First-principles data

PBEsol ΔSCF on r2SCAN+rVV10 geometries gives a C atom (in C9H23Al2O2; bonded to H, O and 2 C; one of 2 alike) of the adsorbed product of the step O-SiMe3* + [AlMe2(OiPr)]2 → O-Al2Me3(OiPr)2* + SiMe4 (earlier: SiMe3(NMe2) binds at O-H and loses NMe2 as HNMe2) on hydroxylated α-cristobalite SiO2(101) (single silanols, 4.9 OH/nm²) (adsorbed at an areal density of 0.61/nm²) (remark: its lab check passed, but had no case like this; the product may have lower forms) a core-level C 1s binding energy (from the vacuum level of the adsorbate-free surface, calibrated to one measured line) of 292.17 eV.
PBEsol ΔSCF on r2SCAN+rVV10 geometries predicts that a C atom (bonded to 3 F and C; one of 2 alike) of intact adsorbed hexafluoroacetylacetone (enol) on p(2×2) asymmetric-dimer reconstruction of clean Si(100) (adsorbed at an areal density of 0.85/nm²) (remark: its lab check passed, but had no case like this; less sure, as electrons probably drifted into a level that the hole pulls down) has a core-level C 1s binding energy (from the vacuum level of the adsorbate-free surface, calibrated to one measured line) of 296.96 eV.
r2SCAN ΔSCF on r2SCAN+rVV10 geometries gives a C atom (bonded to O and W, and to Ir of the surface; one of 2 alike) of intact adsorbed W(CO)6 on clean Ir(111) (adsorbed at an areal density of 0.98/nm²) (remark: its lab check passed, but had no case like this; at best metastable, as a reacted form is lower) a core-level C 1s binding energy (from the Fermi level, calibrated to one measured line) of 285.43 eV.
PBEsol ΔSCF on r2SCAN+rVV10 geometries predicts that a C atom (bonded to 3 H and C; one of 2 alike) of intact adsorbed iPrOH on clean Si-Co-Si trilayer-terminated CoSi2(111) (adsorbed at an areal density of 0.91/nm²) (remark: its lab check passed, but had no case like this; the hole is probably overscreened in this small cell) has a core-level C 1s binding energy (from the Fermi level, calibrated to one measured line) of 285.48 eV.